DFT results

* KLi2P in R-3m: r2SCAN mass density 1.58 g/cm^3, formation energy with respect to competing phases -11 meV per atom, cohesion energy 2.51 eV atom⁻¹
* monoclinic Ba4 Fe3 Hf1 O12 in Cm, monoclinic: HSE06 mass density 6.94 g/cm^3
* Pb2TiReO6 in Imma: r2SCAN+U mass density 8.92 g/cm^3
* tetragonal Au4 Ca1 Zn2 in I4/mmm, tetragonal: r2SCAN mass density 12.46 g/cm^3, formation energy with respect to competing phases -7 meV per atom, cohesion energy 3.17 eV atom⁻¹, density of states at the Fermi energy 0.29 per eV per atom
* tetragonal B2 S4 Zn1 in I-4, tetragonal: r2SCAN mass density 3.25 g/cm^3, formation energy with respect to competing phases 34 meV per atom, cohesion energy 4.27 eV atom⁻¹
* tetragonal C2 Co5 Mg2 Ni1 in P4/mmm, tetragonal: r2SCAN mass density 6.62 g/cm^3, formation energy with respect to competing phases 53 meV per atom, cohesion energy 4.68 eV atom⁻¹, density of states at the Fermi energy 0.25 per eV per atom
* SrSiO3 in Pm-3m: r2SCAN mass density 5.55 g/cm^3, formation energy with respect to competing phases 278 meV per atom, cohesion energy 5.99 eV atom⁻¹ [experiment: SrSiO3 (monoclinic, C2/c): density 3.65 g/cm³]
* orthorhombic In1 Na5 O4 in Pmmn, orthorhombic: r2SCAN mass density 3.21 g/cm^3, formation energy with respect to competing phases 6 meV per atom, cohesion energy 3.48 eV atom⁻¹
* tetragonal Al2 Ba1 Ca1 O5 in P4/mmm, tetragonal: PBE mass density 4.76 g/cm^3, formation energy with respect to competing phases 155 meV per atom, cohesion energy 5.78 eV atom⁻¹
* hexagonal Li1 N2 W1 in P6_3/mmc, hexagonal: r2SCAN mass density 9.46 g/cm^3, formation energy with respect to competing phases 108 meV per atom, cohesion energy 5.47 eV atom⁻¹, density of states at the Fermi energy 0.44 per eV per atom
* monoclinic Co3 Fe8 O16 in P2, monoclinic: r2SCAN+U mass density 5.01 g/cm^3, formation energy with respect to competing phases 68 meV per atom
* tetragonal As2 K1 Mn2 Rb1 in P4mm, tetragonal: r2SCAN mass density 4.10 g/cm^3, cohesion energy 2.97 eV atom⁻¹